Computed values

Task: estimate the DFT (r2SCAN) result for Al2 Cu3 Y1 (P6/mmm, hexagonal).
Answer: interband ε2 (3 eV) 12 and interband ε2 (5 eV) 8.1

Q: What does DFT (r2SCAN) give for C2 Hf2 Ti1 (C2/m, monoclinic)?
A: The interband ε2 (3 eV) is 11 and the interband ε2 (5 eV) is 8.2.